Computed values

According to ωB97M-V/SMD//B3LYP-D4 with 12 explicit outer waters and a learned potential's vibrations, the aqueous conversion of [Ce(C2O4)(OH)(H2O)5]⁺ (square antiprismatic, singlet, ligand bound by 2 carboxyl O) to [Ce(C2O4)(OH)(H2O)5]⁺ (dodecahedral, singlet, ligand bound by 2 carboxyl O) (ligand, in any protonation state: oxalate) (remark: not checked against measurements; unsure by about 10 kJ/mol) has a standard Gibbs energy change at 25 °C of 15.0 kJ/mol.
At the PBE0-D3(BJ)/SMD//B3LYP-D4 with no outer waters level, the aqueous conversion of [Ce(C2H4NO2)3(H2O)3] (tricapped trigonal prismatic, doublet, ligand bound by 3 amine N and 3 carboxyl O) to [Ce(C2H4NO2)3(H2O)2] (dodecahedral, doublet, ligand bound by 3 amine N and 3 carboxyl O) (balanced by liquid water; ligand, in any protonation state: glycinate) (remark: not checked against measurements) shows a standard Gibbs energy change at 25 °C of -8.5 kJ/mol.
At the PBE0-D3(BJ)/SMD//B3LYP-D4 with no outer waters level, the aqueous conversion of [MoO3(C6H5O3)(H2O)]⁻ (distorted octahedral, singlet, ligand bound by 1 carbonyl O and 1 phenolic O) to [MoO3(C6H5O3)]⁻ (trigonal bipyramidal, singlet, ligand bound by 1 carbonyl O and 1 phenolic O) (balanced by liquid water; ligand, in any protonation state: maltolate) (remark: not checked against measurements) shows a standard Gibbs energy change at 25 °C of -13.4 kJ/mol.
According to ωB97M-V/SMD//B3LYP-D4 with no outer waters, the aqueous conversion of [Hf(C2H2O3)(H2O)6]²⁺ (dodecahedral, singlet, ligand bound by 1 alcohol O and 1 carboxyl O) to [Hf(C2H3O3)(OH)(H2O)4]²⁺ (pentagonal bipyramidal, singlet, ligand bound by 1 alcohol OH and 1 carboxyl O, protonated at coordinated alcohol O) (balanced by liquid water; ligand, in any protonation state: glycolate) (remark: not checked against measurements) has a standard Gibbs energy change at 25 °C of -3.2 kJ/mol.
According to r2SCAN-D4/SMD//B3LYP-D4 with no outer waters, the aqueous conversion of [Zn(CH2N5)(OH)(H2O)3] (distorted trigonal bipyramidal, singlet, ligand bound by 1 ring N) to [Zn(CH2N5)(OH)(H2O)2] (tetrahedral, singlet, ligand bound by 1 ring N) (balanced by liquid water; ligand, in any protonation state: 5-aminotetrazolate) (remark: not checked against measurements) has a standard Gibbs energy change at 25 °C of 0.3 kJ/mol.
According to ωB97M-V/SMD//B3LYP-D4 with 12 explicit outer waters and a learned potential's vibrations, the aqueous conversion of [Ge(C3H2O4)2(OH)(H2O)]⁻ (octahedral, singlet, ligand bound by 4 carboxyl O) to [Ge(C3H2O4)(C3H3O4)(OH)2]⁻ (trigonal bipyramidal, singlet, ligand bound by 3 carboxyl O, protonated at carboxyl O) (balanced by liquid water; ligand, in any protonation state: malonate) (remark: not checked against measurements; unsure by about 10 kJ/mol) has a standard Gibbs energy change at 25 °C of 37.0 kJ/mol.
According to ωB97M-V/SMD//B3LYP-D4 with no outer waters, the aqueous conversion of [WF4(H2O)2] (octahedral, triplet) to [WF4(H2O)2] (octahedral, singlet) (remark: not checked against measurements) has a standard Gibbs energy change at 25 °C of 58.4 kJ/mol.
According to ωB97M-V/SMD//B3LYP-D4 with no outer waters, the aqueous conversion of [Mn(C2H3O2)2(H2O)3] (distorted octahedral, sextet, ligand bound by 3 carboxyl O) to [Mn(C2H3O2)2(H2O)4] (octahedral, sextet, ligand bound by 2 carboxyl O) (balanced by liquid water; ligand, in any protonation state: acetate) (remark: not checked against measurements) has a standard Gibbs energy change at 25 °C of 5.4 kJ/mol.